DFT results

(La, Ga) co-substituted perovskite SrTiO3 (1 La on Sr sites and 1 Ga on Ti sites per 8 formula units), one quasi-random structure, cell and atomic positions fully optimized
functional: DFT-LDA
remark: not checked against measurements
energy relative to 0.875 perovskite SrTiO3 + 0.125 perovskite LaGaO3: -2.5 meV per formula unit